Computed values

LDA run on BaNi3(11-20) surface in R-3m, #166, film thickness 6.1 Å finished: net spin moment = 0.29 μ_B/atom
LDA run on Ba2Ir2SnSi in P4mm, #99 finished: near-Fermi-level density of states (DOS, window half-width ≈ 0.4 eV) = 0.570 states/eV per atom
MS-B86bl run on Fe2Ni3Pt4 in Fmm2, #42 (remark: doubtful: it includes the strain energy of another functional's geometry) finished: mixing energy relative to Fe5Pt4 and Ni5Pt4 in the I4/mmm structure = -73.60 meV per atom
r²SCAN run on Rb2NiBr5 in I4mm, #107, Cs-for-Rb substitution (Cs_Rb), 1 out of 8 finished: unit cell dimension a = 7.547 angstrom, c = 9.787 angstrom, ⟨dNN⟩ (dopant site, 10-fold coordination) = 3.725 angstrom, per-atom volume change ΔV/V0 = 1.241 %
r²SCAN run on Sc4InSeS2 in P2/m, #10 finished: near-Fermi-level density of states (DOS, window half-width ≈ 0.4 eV) = 0.464 states/eV per atom
r2SCAN+rVV10 run on Na3AgAu2C6 in C2/m, #12 finished: me* = 0.28 m₀
r²SCAN run on ordered Ga0.5Al0.5As in Imm2, #44 finished: unit cell dimension a = 3.728 angstrom, lattice parameter b = 12.18 angstrom, c = 6.580 angstrom, mass per unit volume = 5.483 g/cc, mean distance to the closest neighbouring atom = 2.632 angstrom, separation of the closest pair of atoms = 2.628 angstrom
LDA run on TiNbSb in I4mm, #107 (remark: doubtful: it includes the strain energy of another functional's geometry) finished: enthalpy of formation = -0.37 eV per atom